Cu2CdSnTe2S2 [No. 42], tin-site antimony (SbSn), at the allowed chemical potentials that minimize its formation energy
functional: r2SCAN+rVV10 with HSE06 band edges
formation energy ΔEf with the Fermi level at the center of the bandgap: 0.83 eV